Relaxed structures from a DFT study of a free-standing (001) film of 6 cation layers cut from antipolar orthorhombic (Pbca) Hf0.5Zr0.5O2; indexed on a 10.0 × 5.2 × 5.1 Å cell, Hf and Zr in alternate planes, bare, doped with 2 N for O and 1 O vacancy per 53 Å² cell

They can include metastable forms, forms that only their symmetry keeps from distorting, and reference structures, such as a clean host or a free molecule. Many lattices were held, and may come from another functional. Learned potentials proposed many of the starting structures, and made any amorphous part.

A film (12 Hf, 2 N, 45 O and 12 Zr atoms), relaxed in r2SCAN+rVV10:
71
Lattice="5.238 0 0 0 10.0239 0 0 0 29.1" pbc="T T F"
O 1.513 4.953 6.981
O 4.203 9.944 6.985
O 1.809 1.832 7.633
O 4.436 2.994 7.741
Zr 2.566 3.592 8.113
Hf 5.225 1.234 8.161
Hf 0.382 5.972 8.235
Zr 3.007 8.925 8.181
O 4.565 7.772 8.704
O 1.942 7.106 8.759
O 3.92 5.169 9.263
O 1.315 9.736 9.267
O 3.843 0.186 9.49
O 1.23 4.675 9.492
O 0.548 1.976 10.164
O 3.132 2.84 10.185
Hf 2.472 6.089 10.626
Zr 5.096 8.762 10.633
Hf 2.349 1.058 10.714
Zr 4.95 3.745 10.672
O 0.65 6.995 11.231
O 3.277 7.849 11.239
O 3.972 0.147 11.941
O 1.344 4.699 11.928
O 3.86 5.175 11.894
O 1.238 9.69 11.923
O 1.94 1.958 12.639
O 4.562 2.835 12.636
Hf 0.171 6.079 13.145
Hf 0.145 1.057 13.219
Zr 2.746 3.763 13.197
Zr 2.822 8.752 13.195
O 1.975 6.981 13.695
O 4.605 7.847 13.781
O 3.95 5.156 14.409
O 3.87 0.169 14.465
O 1.222 4.734 14.464
O 1.333 9.697 14.483
O 0.643 2.029 15.143
O 3.212 2.821 15.127
Hf 2.416 1.025 15.639
Hf 2.446 6.141 15.622
Zr 5.003 3.788 15.718
Zr 4.97 8.808 15.845
O 3.152 7.972 16.124
O 0.675 7.084 16.235
O 3.916 5.31 16.908
O 3.821 0.325 17.037
O 1.419 4.775 17.021
O 1.192 0.004 17.118
O 4.492 2.912 17.567
Hf 0.242 6.145 18.135
Hf 5.22 1.183 18.382
Zr 2.961 4.119 18.434
O 4.542 8.097 18.402
Zr 2.677 9.108 18.497
O 1.713 2.357 18.664
O 1.646 7.424 19.016
N 4.064 5.562 19.503
O 3.822 0.415 19.64
O 1.411 4.957 19.661
N 1.198 0.031 19.88
O 3.835 3.005 20.158
Zr 0.046 8.374 20.36
Hf 2.273 1.715 20.479
Hf 2.603 6.351 20.86
O 3.389 8.184 20.926
Zr 5.053 4.413 21.055
O 1.063 2.825 21.543
O 0.723 6.819 21.487
O 3.572 5.181 22.119

A film (12 Hf, 2 N, 45 O and 12 Zr atoms), relaxed in r2SCAN+rVV10:
71
Lattice="5.238 0 0 0 10.0239 0 0 0 29" pbc="T T F"
O 1.53 4.963 6.984
O 4.215 9.947 6.989
O 1.821 1.838 7.636
O 4.448 3.002 7.728
Zr 2.583 3.599 8.113
Hf 5.236 1.244 8.161
Hf 0.396 5.978 8.238
Zr 3.019 8.93 8.185
O 4.576 7.776 8.716
O 1.953 7.114 8.768
O 3.936 5.175 9.268
O 1.327 9.742 9.27
O 3.856 0.192 9.494
O 1.244 4.682 9.495
O 0.558 1.986 10.156
O 3.15 2.846 10.18
Hf 2.487 6.097 10.63
Zr 5.108 8.773 10.639
Hf 2.357 1.069 10.711
Zr 4.965 3.754 10.681
O 0.672 7.016 11.252
O 3.299 7.85 11.262
O 1.355 4.719 11.928
O 3.873 5.186 11.901
O 1.252 9.697 11.928
O 3.982 0.157 11.954
O 1.941 1.975 12.607
O 4.575 2.847 12.64
Hf 0.163 1.068 13.226
Zr 2.749 3.767 13.194
Hf 0.184 6.099 13.153
Zr 2.838 8.768 13.206
O 1.975 7.015 13.745
O 4.61 7.853 13.826
O 3.954 5.178 14.418
O 3.88 0.174 14.503
O 1.236 4.761 14.455
O 1.353 9.706 14.491
O 0.67 2.039 15.092
O 3.2 2.818 15.091
Hf 2.41 1.024 15.681
Zr 5.007 3.779 15.671
Hf 2.457 6.137 15.652
Zr 4.991 8.828 15.863
O 3.173 7.962 16.21
O 0.697 7.086 16.324
O 1.416 4.727 16.999
O 3.915 5.283 16.951
O 3.814 0.287 17.108
O 1.157 10.007 17.101
O 4.469 2.841 17.411
Hf 0.264 6.075 18.157
Zr 2.965 3.945 18.387
Zr 2.61 9.013 18.42
O 4.486 7.892 18.539
Hf 5.088 1.223 18.553
O 1.705 2.267 18.635
O 1.701 7.304 19.042
O 4.049 5.399 19.494
O 1.396 4.829 19.63
O 3.79 0.109 19.718
N 1.177 9.976 19.842
N 4.033 2.708 19.935
Hf 2.343 1.58 20.448
Zr 0.003 8.328 20.415
Hf 2.586 6.222 20.906
Zr 5.084 4.096 21.011
O 3.447 7.959 21.189
O 0.738 6.723 21.458
O 1.202 2.693 21.601
O 3.569 4.902 22.016

A film (12 Hf, 2 N, 45 O and 12 Zr atoms), relaxed in r2SCAN+rVV10:
71
Lattice="5.238 0 0 0 10.0239 0 0 0 29" pbc="T T F"
O 4.209 0.027 6.976
O 1.536 5.072 6.995
O 1.82 1.948 7.631
O 4.447 3.113 7.711
Hf 5.231 1.35 8.148
Zr 2.587 3.701 8.115
Hf 0.401 6.08 8.25
Zr 3.015 9.033 8.175
O 4.576 7.875 8.704
O 1.948 7.216 8.791
O 1.32 9.849 9.243
O 3.945 5.282 9.294
O 3.853 0.295 9.473
O 1.248 4.786 9.515
O 0.554 2.099 10.144
O 3.155 2.955 10.164
Hf 2.488 6.184 10.65
Zr 5.107 8.859 10.623
Hf 2.357 1.178 10.69
Zr 4.964 3.86 10.692
O 3.292 7.946 11.237
O 0.689 7.12 11.299
O 3.97 0.252 11.908
O 3.877 5.294 11.946
O 1.247 9.807 11.885
O 1.367 4.819 11.976
O 1.944 2.091 12.597
O 4.561 2.952 12.612
Hf 0.137 1.165 13.188
Zr 2.778 3.857 13.229
Hf 0.212 6.183 13.202
Zr 2.802 8.86 13.161
O 4.602 7.949 13.737
O 1.97 7.12 13.871
O 3.851 0.231 14.438
O 1.334 9.828 14.411
O 1.257 4.812 14.522
O 3.98 5.285 14.505
O 0.614 2.147 15.015
O 3.289 2.912 15.134
Hf 2.374 1.172 15.678
Zr 5.046 3.913 15.707
Zr 5.079 8.84 15.664
Hf 2.379 6.16 15.837
O 0.565 7.05 16.277
O 3.286 7.921 16.31
O 4.015 0.303 16.995
O 1.284 9.765 16.953
O 1.22 4.754 17.11
O 3.787 5.072 17.096
O 1.749 2.18 17.36
Zr 2.879 8.942 18.177
Hf 0.32 1.058 18.388
Hf 5.235 6.006 18.393
Zr 2.462 3.763 18.55
O 4.332 2.734 18.602
O 1.83 7.153 18.594
O 4.32 7.686 19.034
O 1.413 9.655 19.491
O 4.008 0.186 19.631
O 1.185 4.923 19.716
N 3.815 5.045 19.84
N 1.401 2.284 19.917
Hf 2.613 6.661 20.389
Zr 4.961 3.422 20.491
Hf 2.459 0.893 20.958
Zr 5.229 8.763 20.963
O 0.863 7.041 21.269
O 3.345 8.273 21.415
O 3.786 2.283 21.591
O 0.99 0.101 22.024

A film (12 Hf, 2 N, 45 O and 12 Zr atoms), relaxed in r2SCAN+rVV10:
71
Lattice="5.238 0 0 0 10.0239 0 0 0 29.2" pbc="T T F"
O 1.582 5.048 7.042
O 4.247 10.022 7.012
O 1.858 1.92 7.673
O 4.49 3.086 7.733
Hf 0.03 1.323 8.185
Zr 2.633 3.671 8.154
Zr 3.054 8.999 8.207
Hf 0.447 6.044 8.304
O 4.616 7.837 8.735
O 1.986 7.183 8.855
O 1.361 9.816 9.269
O 3.992 5.249 9.357
O 3.897 0.252 9.507
O 1.295 4.745 9.566
O 0.591 2.061 10.184
O 3.205 2.913 10.185
Hf 2.4 1.145 10.714
Zr 5.005 3.827 10.746
Hf 2.529 6.137 10.714
Zr 5.153 8.808 10.65
O 3.346 7.898 11.286
O 0.729 7.078 11.354
O 4.014 0.2 11.942
O 1.298 9.761 11.912
O 1.412 4.775 12.033
O 3.92 5.251 12.018
O 1.991 2.057 12.607
O 4.585 2.897 12.643
Hf 0.192 1.12 13.19
Zr 2.848 8.829 13.2
Zr 2.822 3.809 13.299
Hf 0.262 6.15 13.269
O 4.644 7.923 13.82
O 2.043 7.075 13.894
O 3.868 0.226 14.494
O 1.377 9.799 14.458
O 1.308 4.773 14.565
O 4.059 5.23 14.586
O 0.671 2.122 14.957
O 3.333 2.879 15.251
Zr 5.069 8.906 15.726
Hf 2.362 1.16 15.761
Zr 5.161 3.812 15.809
Hf 2.511 6.111 15.849
O 0.704 7.13 16.302
O 3.413 7.84 16.461
O 1.265 9.813 17.005
O 3.945 0.331 17.084
O 1.33 4.838 17.065
O 3.873 5.049 17.197
O 1.397 2.318 17.345
Hf 0.065 6.253 18.144
Zr 2.818 8.948 18.329
Hf 0.227 1.003 18.539
Zr 2.212 3.74 18.673
O 1.874 7.089 18.7
O 4.039 2.679 18.83
O 4.253 7.577 19.233
O 0.669 4.889 19.519
N 1.347 9.611 19.586
O 3.954 0.118 19.758
N 1.25 2.313 20.023
O 3.263 4.834 20.309
Zr 4.756 3.369 20.599
Hf 2.575 6.723 20.583
Hf 2.338 0.848 21.028
Zr 5.208 8.767 21.095
O 0.835 6.996 21.391
O 3.344 8.226 21.637
O 3.725 2.173 21.731
O 0.958 0.074 22.188

A film (12 Hf, 2 N, 45 O and 12 Zr atoms), relaxed in r2SCAN+rVV10:
71
Lattice="5.238 0 0 0 10.0239 0 0 0 28.9" pbc="T T F"
O 1.485 5.054 7.021
O 4.157 10.022 7
O 1.767 1.921 7.645
O 4.398 3.086 7.711
Zr 2.541 3.674 8.128
Hf 5.179 1.326 8.166
Zr 2.962 9.006 8.197
Hf 0.354 6.054 8.283
O 4.523 7.846 8.732
O 1.896 7.191 8.834
O 3.898 5.254 9.322
O 1.273 9.821 9.263
O 3.808 0.259 9.499
O 1.204 4.755 9.545
O 0.507 2.066 10.157
O 3.115 2.918 10.152
Zr 5.058 8.825 10.643
Hf 2.312 1.156 10.704
Zr 4.915 3.831 10.713
Hf 2.44 6.145 10.689
O 0.64 7.094 11.336
O 3.257 7.898 11.293
O 3.922 0.202 11.942
O 1.207 9.768 11.91
O 1.332 4.792 12.02
O 3.838 5.256 11.974
O 1.902 2.069 12.584
O 4.496 2.895 12.589
Hf 0.11 1.14 13.179
Hf 0.162 6.157 13.232
Zr 2.751 8.844 13.196
Zr 2.762 3.819 13.283
O 1.906 7.109 13.919
O 4.53 7.925 13.862
O 3.767 0.259 14.499
O 3.996 5.245 14.524
O 1.304 9.815 14.479
O 1.237 4.777 14.559
O 0.56 2.143 14.919
O 3.241 2.88 15.197
Hf 2.241 1.237 15.745
Zr 4.906 8.997 15.749
Hf 2.406 6.083 15.811
Zr 5.122 3.857 15.856
O 1.093 7.606 16.569
N 3.704 7.544 16.687
O 0.945 0.043 17.027
O 3.63 4.855 17.025
O 3.639 0.23 17.115
N 1.048 5.137 17.206
O 1.181 2.544 17.279
Zr 2.367 8.657 17.932
Hf 4.946 6.517 18.024
Hf 0.066 1.275 18.524
Zr 2.261 3.996 18.474
O 3.653 2.44 18.763
O 1.061 7.612 19.219
O 1.717 0.102 19.374
O 4.015 5.127 19.411
O 3.681 7.769 19.382
O 1.09 2.612 19.871
O 4.411 0.33 20.206
O 1.554 5.053 20.197
Hf 2.77 1.517 20.637
Hf 2.778 6.563 20.725
Zr 0.73 9.113 20.896
Zr 4.975 4.289 20.954
O 3.763 2.905 21.618
O 1.684 0.462 21.9
O 4.21 5.832 21.89
O 1.657 7.669 21.864

A film (12 Hf, 2 N, 45 O and 12 Zr atoms), relaxed in r2SCAN+rVV10:
71
Lattice="5.238 0 0 0 10.0239 0 0 0 29.1" pbc="T T F"
O 1.554 5.18 7.005
O 4.26 0.158 7.094
O 1.863 2.058 7.722
O 4.487 3.218 7.883
Zr 2.597 3.837 8.17
Hf 0.41 6.215 8.247
Hf 0.048 1.457 8.274
Zr 3.054 9.18 8.292
O 1.974 7.357 8.761
O 4.591 8.007 8.82
O 3.943 5.409 9.264
O 1.361 9.974 9.393
O 1.248 4.923 9.492
O 3.891 0.442 9.612
O 0.59 2.217 10.263
O 3.15 3.103 10.314
Hf 2.529 6.394 10.617
Zr 4.98 3.986 10.691
Hf 2.389 1.295 10.848
Zr 5.128 9.023 10.771
O 0.728 7.269 11.289
O 3.316 8.104 11.339
O 1.383 4.985 11.851
O 3.908 5.439 11.889
O 4.004 0.393 12.103
O 1.281 9.935 12.058
O 1.961 2.222 12.714
O 4.589 3.072 12.828
Zr 2.713 4.073 13.103
Hf 0.235 6.277 13.179
Hf 0.199 1.29 13.393
Zr 2.867 9.03 13.364
O 1.967 7.283 13.882
O 4.657 8.046 13.864
N 1.301 4.919 14.401
O 3.971 5.292 14.444
O 1.408 9.915 14.614
O 3.916 0.424 14.727
O 0.781 2.235 15.208
Zr 5.164 4.016 15.65
Hf 2.427 6.168 15.689
Zr 5.137 8.866 15.849
Hf 2.381 1.19 16.08
O 3.422 2.924 16.187
O 3.391 7.952 16.222
N 1.027 7.357 16.868
O 1.29 4.806 16.972
O 3.903 5.303 17.043
O 1.101 9.946 17.131
O 3.767 0.207 17.476
O 1.535 2.185 17.906
Zr 2.447 8.474 18.08
Zr 2.806 3.781 18.168
Hf 0.195 6.074 18.347
Hf 0.03 1.008 18.71
O 4.222 7.766 18.87
O 4.203 2.644 19.119
O 1.404 4.603 19.453
O 1.401 9.708 19.546
O 4.007 5.158 19.58
O 1.434 7.159 19.685
O 4.063 0.054 20.442
O 0.978 1.992 20.833
Zr 5.096 8.267 20.801
Zr 5.148 3.806 20.87
Hf 2.565 5.678 21.051
Hf 2.186 0.481 21.153
O 3.676 7.26 21.646
O 3.419 3.999 21.782
O 0.814 5.273 21.869
O 1.153 9.197 22.095

A film (12 Hf, 2 N, 45 O and 12 Zr atoms), relaxed in r2SCAN+rVV10:
71
Lattice="5.238 0 0 0 10.0239 0 0 0 29.3" pbc="T T F"
O 4.307 0.586 6.993
O 1.707 5.613 7.498
O 1.887 2.325 7.712
O 4.587 3.604 7.994
Zr 3.113 9.475 7.979
Hf 0.112 1.747 8.311
Zr 2.64 4.033 8.435
O 4.293 7.93 8.375
Hf 0.201 6.163 8.67
O 1.377 9.99 9.045
O 3.931 0.385 9.535
O 3.847 5.418 9.761
O 1.217 4.799 9.854
O 1.096 7.342 10.03
O 0.602 2.103 10.315
O 3.203 2.948 10.292
Zr 5.114 8.982 10.559
Hf 2.418 1.209 10.894
Zr 4.954 3.792 11.078
Hf 2.409 6.15 11.188
O 3.702 7.779 11.303
O 1.271 9.723 11.851
O 3.975 0.198 12.059
O 1.225 4.734 12.264
O 3.805 5.148 12.374
O 1.951 2.009 12.742
O 4.569 2.801 12.873
O 1.682 7.134 12.899
Zr 2.864 8.823 13.285
Hf 0.219 0.987 13.47
Hf 0.114 5.937 13.619
Zr 2.688 3.71 13.692
O 4.407 7.68 14.107
N 1.402 9.575 14.584
O 3.949 0.131 14.671
N 1.315 4.836 14.869
O 3.952 5.085 14.913
O 0.767 2.019 15.272
O 3.335 2.703 15.431
Zr 5.133 8.706 15.936
Hf 2.439 0.895 15.96
Zr 5.108 3.693 16.088
Hf 2.505 5.912 16.258
O 3.304 7.754 16.607
O 0.705 6.94 16.659
O 4.026 0.073 17.249
O 1.289 9.646 17.243
O 3.925 5.02 17.429
O 1.39 4.575 17.466
O 1.961 1.906 17.91
O 4.586 2.703 18.001
Zr 2.927 8.675 18.502
Hf 0.177 0.96 18.568
Hf 0.293 6.004 18.616
Zr 2.784 3.569 18.696
O 2.124 6.891 19.077
O 4.72 7.769 19.102
O 1.409 9.58 19.716
O 4.056 5.098 19.826
O 3.946 0.076 19.917
O 1.352 4.646 20.083
O 0.746 2.017 20.415
O 3.346 2.648 20.595
Hf 2.257 0.85 20.985
Zr 4.899 3.834 21.125
Hf 2.674 6.174 21.115
Zr 0.048 8.535 21.127
O 0.834 6.787 21.59
O 3.434 7.95 21.565
O 1.095 9.908 22.244
O 3.691 4.861 22.307

A film (12 Hf, 2 N, 45 O and 12 Zr atoms), relaxed in r2SCAN+rVV10:
71
Lattice="5.238 0 0 0 10.0239 0 0 0 29.2" pbc="T T F"
O 3.885 0.752 7.007
O 1.072 5.491 6.989
O 1.303 2.528 7.084
O 1.582 8.263 7.263
Zr 2.07 4.095 7.944
Zr 2.771 9.566 8.074
Hf 5.074 1.802 8.162
Hf 0.502 6.949 8.278
O 4.031 3.515 8.471
O 4.305 8.437 8.709
O 1.209 0.503 9.219
O 1.486 5.483 9.413
O 4.109 5.983 9.555
O 3.814 0.781 9.686
O 1.124 2.959 9.73
O 1.324 7.939 9.994
Zr 4.977 4.396 10.423
Zr 5.084 9.349 10.555
Hf 2.303 1.608 10.854
Hf 2.536 6.571 10.903
O 3.57 3.139 11.229
O 3.853 8.07 11.483
O 1.228 5.121 11.812
O 1.336 0.04 11.921
O 3.909 5.427 12.093
O 3.989 0.495 12.25
O 1.454 2.46 12.582
O 1.785 7.372 12.827
Zr 2.741 4.001 13.139
Hf 0.155 6.185 13.323
Zr 2.951 9.01 13.273
Hf 0.227 1.154 13.597
O 4.184 2.78 13.957
O 4.567 7.887 14.079
N 1.285 4.945 14.488
O 3.899 5.225 14.632
O 1.413 9.708 14.603
O 3.948 0.201 14.923
O 1.105 2.149 15.284
Zr 5.056 3.748 15.659
Hf 2.403 5.802 16.018
Zr 5.029 8.63 16.018
Hf 2.432 0.941 16.236
O 3.324 7.617 16.381
O 3.731 2.452 16.714
N 0.96 7.058 17.012
O 1.288 4.433 17.118
O 3.896 4.931 17.205
O 1.129 9.678 17.19
O 3.793 9.839 17.62
O 1.528 1.875 18.097
Zr 2.4 8.176 18.243
Zr 2.835 3.43 18.414
Hf 0.183 5.737 18.502
Hf 5.221 0.743 18.822
O 4.155 7.396 19.012
O 4.13 2.272 19.489
O 1.384 4.3 19.642
O 4.002 4.824 19.75
O 1.332 9.447 19.658
O 1.405 6.873 19.805
O 4.025 9.74 20.556
Zr 5.061 7.96 20.931
O 1.017 1.737 21.111
Zr 5.147 3.524 21.104
Hf 2.554 5.4 21.222
Hf 2.161 0.172 21.287
O 3.639 6.991 21.806
O 3.427 3.781 22.018
O 0.801 5.044 22.042
O 1.128 8.875 22.211
